Calculated properties

Formula  System  Functional  Remark  Shortest bond from adsorbate N to surface Zr [Å]  Largest change in Zr-N bond length on adsorption [Å]  Largest change in Zr-C bond length on adsorption [Å]  Largest change in C-N bond length on adsorption [Å]
ZrCp(NMe2)3 adsorbed on fluorinated monoclinic ZrO2(-111), with 18.0 F per nm²  molecularly adsorbed at 0.75 per nm²  r²SCAN+rVV10  the surface is metastable, as it has a lower form; a bond of the surface opens  2.35  0.347  -0.050  0.041